Computed values

Formula & Space group & Functional & Softest optical mode frequency at q = 0 (negative if unstable) [cm-1] \\
\hline
Zn2AgHf2 & No. 127 & PET-OMat-S (machine-learned potential) & 58.61 \\